Calculated properties

1. Sr2PdO3 [No. 44]: r2SCAN+rVV10 mass per unit volume 6.13 g/cm³, E_coh per atom 5.15 eV atom⁻¹; vs measured: Sr2PdO3 (Immm): density = 6.06 g/cm³ (X-ray density, X-ray powder diffraction)
2. Ga2Se5 [No. 12]: DFT-HSE06 calculated band-gap energy 1.9 eV